WC run on 1T-Li₂NiO₂(0001) surface, 9.9 Å thick (remark: doubtful: it includes the strain energy of another functional's geometry) finished: specific surface energy = 0.39 J/m²
r²SCAN run on W2Mo3N5 (P-6m2), P substituting for N (site 1 of 3), 20% P finished: cell length a = 2.914 Å, unit cell dimension c = 14.87 Å, mean distance between the dopant and its 6 nearest neighbours = 2.438 Å, change in cell volume per atom = 7.276 %
GGA-PBEsol run on KRbAg₂O₄ (Amm2) finished: volume per atom = 20.0 A^3/atom
BEEF-vdW run on ScGe2 (Cmcm), (001) surface, 9.4 Å film (remark: doubtful: it includes the strain energy of another functional's geometry) finished: specific surface energy = 1.10 J/m²
GGA-PBEsol run on TbNiBC (P4/nmm), cobalt replacing nickel, substituted fraction x = 1/8 finished: substitutional energy = 0.05 eV
N12 run on K₂Na₂SSe (P4mm) finished: calculated max. energy gap near E_F = 2.209 eV, calculated gap between the highest occupied and lowest unoccupied levels = 2.209 eV
r2SCAN+D3(BJ)-ATM+SOC run on TaTe₃ (P2₁/m), 2D form, 1-layer finished: E_vac − E_F = 4.45 eV
optB88-vdW run on HfZr4C4N (I4/mmm), (110) surface, 9.3 Å film finished: N(E) within ~0.2 eV of E_F = 0.170 states/eV per atom
DD-PBE0 run on CsRbY₂Se₄ (P-6m2), neutral rubidium-on-cesium antisite defect, supercell of 32 atoms finished: calculated max. energy gap near E_F = 3.180 eV, calculated gap between the highest occupied and lowest unoccupied levels = 3.180 eV
MACE-MPA-0 (machine-learned potential) run on MoIr₂ (Pnma), silver replacing iridium (site 2 of 2), substituted fraction x = 1/16 finished: substitutional energy = 2.03 eV
GGA-PBEsol run on SrO₂(010) surface (C2/c), 3.8 Å thick finished: calculated bandgap = 2.81 eV
MEAM (force field) run on Ti₃Pd₄ (I4/mmm) (remark: doubtful: the cell is unstable against strain in DFT) finished: bulk modulus B_0 = 158 GPa
GGA-PBEsol run on Ti₃Ta(100) surface (Imm2), 7.0 Å thick finished: specific surface energy = 2.26 J/m²
PBEsol+D3 run on Ca₄H₇F (P-43m) finished: heat of formation = -1.14 eV/atom
N12-SX run on Ag2ClBr (Fmm2), (100) surface, 5.6 Å film (remark: doubtful: it includes the strain energy of another functional's geometry) finished: specific surface energy = 0.10 J/m²
PET-OMat-S (machine-learned potential) run on Ga₅BN₆ (P-62m) (remark: doubtful: it includes the strain energy of another functional's geometry) finished: BN–GaN mixing energy (P-6m2 endmembers as reference) = 118.7 meV per atom